low-density amorphous structure of InGaZnO$_4$ at 5.24 grams per cubic centimetre, O atom (neighbours Ga at 1.86 Å (which has 4 O), In at 2.03 Å (4 O), Zn at 2.14 Å (4 O); 2.02 Å from the defect) at an O vacancy holding one H (charge +1; as H on metal; the missing O was bonded to 1 In, 2 Ga and 1 Zn; nearest metals Ga at 2.0 Å, Ga at 2.0 Å, Zn at 2.1 Å, In at 2.4 Å and Zn at 3.7 Å) / HSE06 on r2SCAN geometries (remark: such values missed their lab check; a learned potential made the glass; the structure isn't a minimum in HSE06; the sign means little, as η is near 1) / ¹⁷O quadrupolar coupling constant C_Q: -5.40 MHz / quadrupolar asymmetry: 0.99
a-In-Zn-O (cation ratio In:Zn = 1:1), O atom (bonded to 2 In and 2 Zn; 3.40 Å from the defect) at an O vacancy (charge 0; the missing O was bonded to 2 In and 3 Zn; nearest metals Zn at 1.7 Å, In at 2.0 Å, Zn at 2.2 Å, Zn at 2.6 Å and In at 2.6 Å) / r²SCAN (remark: such values missed their lab check; a learned potential made the glass) / ¹⁷O quadrupolar coupling constant C_Q: -2.25 MHz / quadrupolar asymmetry: 0.51
amorphous In-Ga-Zn oxide (In:Ga:Zn = 4:1:1), O atom (bonded to 2 In, 1 Ga and 1 Zn; 3.52 Å from the defect) at interstitial H (charge -1; as a hydroxyl; nearest metals In at 2.6 Å, In at 2.6 Å, Zn at 2.7 Å, In at 2.8 Å and In at 2.8 Å) / r²SCAN (remark: such values missed their lab check; a learned potential made the glass; metals trap two of the electrons, and in HSE06 such forms are almost never as stable as charge +1) / ¹⁷O quadrupolar coupling constant C_Q: 2.45 MHz / quadrupolar asymmetry: 0.53
amorphous In-Ga oxide (In:Ga = 1:1), O atom (bonded to 1 In and 2 Ga; 3.31 Å from the defect) at an O vacancy (charge +2; the missing O was bonded to 1 In and 2 Ga; nearest metals Ga at 1.7 Å, Ga at 1.8 Å, In at 2.1 Å, Ga at 3.0 Å and Ga at 3.2 Å) / r²SCAN (remark: such values missed their lab check; a learned potential made the glass) / ¹⁷O quadrupolar coupling constant C_Q: 5.58 MHz / quadrupolar asymmetry: 0.44
amorphous In-Ga-Zn-O (In:Ga:Zn = 1:3:2), O atom (bonded to 1 In, 2 Ga and 1 Zn at 1.86 to 2.26 Å), quenched sample no. 3, free of defects / r2SCAN with semicore states (remark: such values missed their lab check; a learned potential made the glass) / ¹⁷O quadrupolar coupling constant C_Q: -2.63 MHz
amorphous In-Ga-Zn oxide (In:Ga:Zn = 3:1:2), O atom (bonded to 3 In and 1 Zn at 1.98 to 2.17 Å), defect-free, quenched sample 6 / r2SCAN with semicore states (remark: such values missed their lab check; a learned potential made the glass) / ¹⁷O quadrupolar coupling constant C_Q: 1.05 MHz
non-crystalline Ga$_2$O$_3$, O atom (bonded to 3 Ga; 3.17 Å from the defect) at interstitial H (charge -1; as a hydroxyl; nearest metals Ga at 2.5 Å, Ga at 2.5 Å, Ga at 2.6 Å, Ga at 2.7 Å and Ga at 2.7 Å) / r²SCAN (remark: such values missed their lab check; a learned potential made the glass; metals trap two of the electrons, and in HSE06 such forms are almost never as stable as charge +1; includes a lasting rearrangement of the glass) / ¹⁷O quadrupolar coupling constant C_Q: 5.70 MHz / quadrupolar asymmetry: 0.27
amorphous In-Ga-Zn oxide (In:Ga:Zn = 4:2:3), O atom (bonded to 3 In; 3.03 Å from the defect) at interstitial H (charge -1; as a hydroxyl; nearest metals Zn at 2.6 Å, In at 2.6 Å, In at 2.7 Å, Ga at 2.8 Å and Ga at 3.1 Å) / r²SCAN (remark: such values missed their lab check; a learned potential made the glass; it may ionize in a larger cell; metals trap two of the electrons, and in HSE06 such forms are almost never as stable as charge +1) / ¹⁷O quadrupolar coupling constant C_Q: 5.38 MHz / quadrupolar asymmetry: 0.27
amorphous In-Ga-Zn oxide (In:Ga:Zn = 5:1:6), O atom (bonded to 1 In and 2 Zn at 2.00 to 2.05 Å), defect-free, quenched sample 4 / LAK on r2SCAN geometries (remark: such values missed their lab check; a learned potential made the glass) / ¹⁷O quadrupolar coupling constant C_Q: -3.71 MHz
amorphous Ga-Zn oxide (Ga:Zn = 5:1), O atom (bonded to 4 Ga; 3.92 Å from the defect) at interstitial H (charge -1; as H on metal; nearest metals Ga at 1.7 Å, Ga at 2.0 Å, Ga at 2.5 Å, Zn at 2.9 Å and Ga at 3.1 Å) / HSE06 on r2SCAN geometries (remark: such values missed their lab check; a learned potential made the glass; usually not the lowest form at this charge) / ¹⁷O quadrupolar coupling constant C_Q: 3.60 MHz
amorphous In-Ga-Zn oxide (In:Ga:Zn = 2:1:2), O atom (neighbours Ga at 1.97 Å (which has 3 O), Zn at 2.01 Å (4 O), In at 2.15 Å (4 O), In at 2.32 Å (6 O); 2.5 Å from the defect) at an O vacancy (charge 0; the missing O was bonded to 1 In, 1 Ga and 1 Zn; nearest metals Ga at 1.5 Å, Zn at 1.6 Å, In at 2.2 Å, Zn at 3.3 Å and Zn at 3.4 Å) / HSE06 on r2SCAN geometries (remark: such values missed their lab check; a learned potential made the glass) / ¹⁷O quadrupolar coupling constant C_Q: 1.83 MHz / quadrupolar asymmetry: 0.38
amorphous In-Ga-Zn oxide (In:Ga:Zn = 2:2:1), O atom (bonded to 2 Ga and 1 Zn at 1.82 to 1.97 Å), defect-free, quenched sample 6 / r²SCAN (remark: such values missed their lab check; a learned potential made the glass) / ¹⁷O quadrupolar coupling constant C_Q: 5.01 MHz / quadrupolar asymmetry: 0.56